Simulation summary

crystal & symmetry & system & theory & remark & result \\
\hline
RbVOBr4 & C2 & neutral O vacancy, 28-atom cell & TPSSh & doubtful & theoretical largest gap near E$_F$ 1.321 eV \\
AgAl$_4$ & C2/m & Ge$_{\mathrm{Al}}$ defect, 1 in every 24 substituted & PBEsol & - & mean density of states in a window of roughly ±0.4 eV centred on E$_F$ 0.367 states/eV per atom \\
trititanium aluminide (Ti$_3$Al) & I4/mmm & Pb$_{\mathrm{Al}}$ defect, 1 in every 9 substituted & PBEsol & - & energy of substitution 0.68 eV \\
BaSrSi & Pnma & (100) surface plane, 12.6 Å slab & HISS+SOC & - & CBM depth below vacuum 1.49 eV \\
MgSnFeF$_6$ & C2 & (100) surface plane, 10.5 Å slab & PBEsol & - & largest atomic spin magnetic moment 3.426 μB \\
RbMgCrF$_6$ & P312 & (11$\bar{2}$0) surface plane, 5.2 Å slab & HSE06 & - & VBM depth below vacuum 8.22 eV \\
Ge2MgSb7Te14 & P3m1 & middle pair & LDA & doubtful: it includes the strain energy of another functional's geometry & energy change ΔE on forming the pair from isolated defects 0.173 eV \\
Pd₂TeSeI₄ & Pm & - & r²SCAN+D3(BJ) & - & mean density of states in a window of roughly ±0.4 eV centred on E$_F$ 0.231 states/eV per atom; mixing energy relative to PdTeI$_2$ and PdSeI$_2$ in the P21/m structure 6.543 meV per atom \\